Q: What does r²SCAN+rVV10 give for GdPoAt [Pmmn]?
A: The calculated least direct gap is 1.45 eV and the calculated band gap with spin-orbit coupling is 0.71 eV.

Task: estimate the DFT (r2SCAN) result for Sc2Cu3Ga4 [Cmce].
Answer: colour CIELAB (L*) 79, colour CIELAB (a*) 4, colour CIELAB (b*) 7 and colour CIELAB (C*) 9

Q: What does DFT (r2SCAN) give for GdCu2Ge2 [I4/mmm]?
A: The resistivity times mean free path along worst axis is 19.1 ×10⁻¹⁶ Ω m².

Task: estimate the r²SCAN+rVV10 result for CuMo6Te6 [C2].
Answer: electrons per atom (filled shells, Cu 3d) 9.8, band centre from the Fermi level (filled shells, Cu 3d) -2.44 eV, electrons per atom (filled shells, Mo 4d) 5.2, band centre from the Fermi level (filled shells, Mo 4d) -2.31 eV, electrons per atom (filled shells, Te 5s) 1.8 and band centre from the Fermi level (filled shells, Te 5s) -11.17 eV

Q: What does DFT (r2SCAN) give for Y5Mg4Al [P4/mmm]?
A: The plasma frequency is 2.69 eV, the rms Fermi velocity is 3.35 ×10⁵ m/s, the resistivity times mean free path is 25.2 ×10⁻¹⁶ Ω m², the lowest plasma frequency is 2.29 eV, the highest plasma frequency is 2.87 eV and the resistivity times mean free path along best axis is 21.7 ×10⁻¹⁶ Ω m².

Task: estimate the r²SCAN shifted to the HSE06 gap result for Bi3B7O12 [P-1].
Answer: refractive index at 589 nm (at 32° from a) 2.11, refractive index at 589 nm (at 48° from c) 2.70 and refractive index at 589 nm (at 9° from b) 5.00

Q: What does r²SCAN+U shifted to the HSE06 gap give for PbV6O11 [Cc]?
A: The refractive index at 589 nm (at 36° from c) is 2.90, the refractive index at 589 nm (along b) is 3.10 and the refractive index at 589 nm (at 36° from a) is 3.12.

Q: What does r²SCAN+rVV10 give for BaMgS2 [Cmcm]?
A: The formation energy is -2.05 eV/atom.

Task: estimate the DFT (r2SCAN) result for BiSb3Te3S3 [Cm].
Answer: r2SCAN gap without the coupling 0.36 eV

Task: estimate the DFT (r2SCAN) result for Hf2ZrIn [I4/mmm].
Answer: resistivity times mean free path along worst axis 45.2 ×10⁻¹⁶ Ω m²

Task: estimate the DFT (r2SCAN) result for NiCu [P-3m1].
Answer: quadrupole coupling size (Cu) 0.813 MHz and highest NQR line (Cu) 0.407 MHz

Q: What does DFT (r2SCAN) give for Co4RhIr [Immm]?
A: The magnetisation is 1.51 T and the spin polarisation at Fermi level is -35 %.

Task: estimate the r²SCAN+U result for Li2V3Si3O10 [C2/c].
Answer: magnetisation 0.18 T

Task: estimate the r²SCAN+rVV10 result for C5H9N2O4P [P2_1].
Answer: electron mass (along b) 3.1 m_e

Task: estimate the r²SCAN+rVV10 result for C16H14O6 [P-1].
Answer: electrons per atom (filled shells, C 2p) 2.6, band centre from the valence band top (filled shells, C 2p) -5.57 eV, electrons per atom (filled shells, H 1s) 0.6, band centre from the valence band top (filled shells, H 1s) -5.81 eV, electrons per atom (filled shells, O 2p) 4.4 and band centre from the valence band top (filled shells, O 2p) -4.53 eV

Q: What does DFT (r2SCAN) give for SrZnGaAl2 [I4mm]?
A: The colour CIELAB (L*) is 81, the colour CIELAB (a*) is -4, the colour CIELAB (b*) is 1 and the colour CIELAB (C*) is 4.